Computed values

| Formula | Space group | System | Method | Mean outward shift of the defect site's first shell of neighbours [Å] | Largest shift of a host atom [Å] |
|---|---|---|---|---|---|
| YScPt₄Al₂ | P6̄m2, no. 187 | neutral point defect Al_Y, simulation box of 32 atoms | DFT (r2SCAN) | -0.065 | 0.178 |
| TaNbC2 | P4/nmm | neutral C vacancy (next to 5 Nb and 1 Ta), 32-atom cell | DFT (r2SCAN) | 0.054 | 0.074 |